DFT results

Within RPBE, interstitial O at the coincidence interface of Si-terminated CoSi2(111) with bcc Ta(110) (one solute atom per 1.22 nm², matched at 5:8 surface cells, rotated by 24.7°, Ta strained by 0.5% and -1.5%) (remark: the same calculation in r2SCAN missed its lab check; an idealized interface, with no sites tried inside the Ta; the conductor would break within itself first) is found to have a Rice-Wang embrittlement energy per solute atom, signed negative for embrittlers and positive for cohesion enhancers, solute ending up on the Ta fracture surface of -1.60 eV.

An O atom (bonded to 1 Ga and 2 Zn; 2.95 Å from the defect) at interstitial H (charge -1; as H on metal; nearest metals Zn at 1.6 Å, Zn at 1.7 Å, Zn at 2.9 Å, Zn at 3.1 Å and In at 3.3 Å) in InGaZnO₄ (amorphous, low density, 5.53 g/cm³) was studied in HSE06 on r2SCAN geometries (remark: such values missed their lab check; a learned potential made the glass; usually not the lowest form at this charge), where its ¹⁷O quadrupolar coupling constant C_Q equals 6.02 MHz.

Within optB88-vdW//rev-vdW-DF2, cleavage of fluorine from surface-bound SiHF₃, with SiHF₂ and F both staying adsorbed, on CoSi₂(111) terminated by silicon (remark: the same calculation in rev-vdW-DF2 missed its lab check) is found to have an E_a from the adsorbed reactant of 0.99 eV and an energy of the activated complex relative to the reactant in the gas phase of 0.72 eV.

the isolated neutral Fe–Hf diatomic system (lowest electronic state found, classical scattering by the repulsive part of the potential, by centre-of-mass energy) was studied in scalar-relativistic ωB97M-V (remark: not checked against measurements), where its diffusion cross section at 100 eV equals 3.78 Å², its diffusion cross section at 300 eV equals 2.53 Å², its diffusion cross section at 1000 eV equals 1.50 Å² and its diffusion cross section at 3000 eV equals 0.837 Å².

The reaction Cl* + PH2(tBu) → PH(tBu)* + HCl (PH2(tBu) = (tert-butyl)phosphine) on Si(100)-(2×1), with one Cl on each dimer atom (1.18 nm² cell, gas at 10 Pa) was studied in transition-state theory on r2SCAN+rVV10 (remark: this method missed its lab check on sticking probabilities; a higher saddle may lie on the way; the saddle may be that of another motion), where its log₁₀ of the net reaction rate per surface site (s⁻¹) at 150 °C, side reactions ignored equals -11.4, its log₁₀ of the net reaction rate per surface site (s⁻¹) at 250 °C, side reactions ignored equals -9.5, its log₁₀ of the net reaction rate per surface site (s⁻¹) at 350 °C, side reactions ignored equals -8.2 and its log₁₀ of the net reaction rate per surface site (s⁻¹) at 450 °C, side reactions ignored equals -7.2.

Within r2SCAN, an O atom (bonded to 3 In and 1 Zn; 3.23 Å from the defect) at an O vacancy holding two H (charge +2; as one H on metal and a hydroxyl; the missing O was bonded to 4 In; nearest metals In at 2.1 Å, In at 2.2 Å, In at 2.7 Å, In at 3.1 Å and In at 3.5 Å) in amorphous ternary oxide containing indium and zinc in a mole ratio of 2 to 1 (remark: not checked against measurements; a learned potential made the glass; without the cell's charged background, about 0.2 eV higher per unit of positive charge; with the core hole its sign may differ) is found to have an O 1s binding energy shift in the initial-state approximation, relative to the O mean in the pristine film of -0.08 eV and a change in the atom's initial-state O 1s binding energy on introducing the defect of 0.07 eV.

Within r2SCAN+rVV10, the reaction PhCOOH → C7H5O2* + H* (by C-H scission; PhCOOH = benzoic acid) on bare W(110) (1.13 nm² cell) (remark: this method missed its lab check on barriers) is found to have a reaction barrier from the adsorbed state of 1.02 eV and an apparent activation energy relative to the separated reactants of -3.38 eV.

the gas-phase dissociation ZnMe(OMe)⁻ → Zn(OMe)⁻ + CH3 was studied in ωB97M-V//ωB97X-D3(BJ) (remark: not checked against measurements; the ion is at best metastable), where its dissociation energy D_0 equals 1.39 eV.